[PBEsol+D3(BJ)] BaCd₂ [#227], cell parameters taken from BaIn₂: calculated band gap = 0.00 eV
[hybrid DFT (HSE06)] Ca₂Sc₃GaTe₈ [#6]: calculated band gap = 1.51 eV
[evGW0@PBEsol] Zn2SnSeS3 [Cm]: calculated band gap = 2.80 eV
[DFT-LDA] CaAg₅ [#216]: calculated band gap = 0.00 eV